First-principles data

monoclinic GaIn3TeSe2S (Pm, no. 6) | DFT-r2SCAN | electron effective mass m*: 0.16 m_e
Mg2MnI3Br3 (P1) | LAK (remark: doubtful) | electron effective mass m*: 1.57 m_e
monoclinic Ag6RbCsTeS3 (Cm, no. 8) | HISS+SOC | electron effective mass m*: 0.62 m_e
orthorhombic SrO3 (Aea2, no. 41) | MS1 | electron effective mass m*: 1.41 m_e
cubic Al4CdMnO8 (F-43m, no. 216) | DFT-r2SCAN | electron effective mass m*: 0.35 m_e
Cu4Zn2TiGeS8 (Pm) | DFT-PBEsol (remark: doubtful) | electron effective mass m*: 1.68 m_e
Pb4SeTeS2 (Cmmm) | DFT-r2SCAN (remark: doubtful) | electron effective mass m*: 0.18 m_e
Rb4Ag2PAs (Amm2) | DFT-PBEsol | electron effective mass m*: 0.42 m_e
trigonal Fr3HBr2 (P-3m1, no. 164) | DFT-r2SCAN | electron effective mass m*: 0.44 m_e
SrY2Te4 (Cmcm) | DFT-r2SCAN | electron effective mass m*: 0.47 m_e
tetragonal Pb2IrCoNb2 (P-4m2, no. 115) | HISS | electron effective mass m*: 0.75 m_e
tetragonal IrRb4O4 (I4/m, no. 87) | HISS (remark: not the ground state; doubtful) | electron effective mass m*: 3.25 m_e
orthorhombic Ga5As3Se3 (Pmm2, no. 25) | HISS | electron effective mass m*: 0.13 m_e
monoclinic AlAgSTe (Cc, no. 9) | DFT-PBEsol | electron effective mass m*: 0.14 m_e
CdHg2ZnS4 (I-42m) | mBEEF | electron effective mass m*: 0.11 m_e
monoclinic SbSeCl (C2/m, no. 12) | rVV10 | electron effective mass m*: 0.30 m_e
monoclinic In2AuAgO4 (P2/m, no. 10) | DFT-PBEsol | electron effective mass m*: 0.66 m_e
WMo4S10 (Cm), sheet, 1 layer | r²SCAN+D3(BJ) | electron effective mass m*: 0.42 m_e
triclinic Al2Ga2S2TeSe3 (P1, no. 1) | DFT-r2SCAN | electron effective mass m*: 0.29 m_e
Cs2AgAuCl4F2 (Fmmm) | DFT-r2SCAN (remark: doubtful: two programs disagree under PBEsol) | electron effective mass m*: 0.67 m_e
InAl3P3Sb (Pm) | GAM | electron effective mass m*: 0.22 m_e
SrYAuSe3 (P21/m) | optB88-vdW | electron effective mass m*: 0.22 m_e
rhombohedral BiLi2RbCl6 (R-3, no. 148) | HISS | electron effective mass m*: 0.99 m_e
NaAlPb2O6 (R3) | DFT (LDA) | electron effective mass m*: 0.29 m_e
Pb4GeSe5 (I4) | DFT (LDA) | electron effective mass m*: 0.39 m_e
orthorhombic Cd6Pb2Se4Te3S (Fmm2, no. 42) | DFT-r2SCAN | electron effective mass m*: 0.27 m_e
tetragonal ZnHgMg2S4 (I-42m, no. 121) | SCAN+rVV10 | electron effective mass m*: 0.22 m_e
CuBi3O6 (P2/m) | HSEsol | electron effective mass m*: 1.27 m_e
triclinic PdZrHfS6 (P1, no. 1) | DFT-r2SCAN (remark: doubtful) | electron effective mass m*: 0.75 m_e
cubic ZrSr6O8 (Fm-3m, no. 225) | rSCAN | electron effective mass m*: 0.53 m_e
NbCoPb (F-43m) | DFT-HSE06 | electron effective mass m*: 0.80 m_e
CdZn3Se2Te2 (P3m1) | DFT-r2SCAN | electron effective mass m*: 0.11 m_e